Computed values

monoclinic K<sub>4</sub>HI<sub>2</sub>Cl [P2/m, #10]
functional: HSE06
calculated band gap: 4.81 eV